crystal; space group; system; method; remark; formation energy E_f [eV]
Nb-Pt-Pd compound Nb2PtPd9; P4/mmm; neutral missing palladium atom (site 3 of 4), pure-element reservoirs, 24-atom supercell; r2SCAN+SOC; doubtful: it includes the strain energy of another functional's geometry; 2.04
Zr5Sn3S (zirconium tin sulfide); P6_3/mcm; neutral missing zirconium atom (8-fold site), pure-element reservoirs, 36-atom supercell; MACE-MPA-0 (machine-learned potential); -; 2.14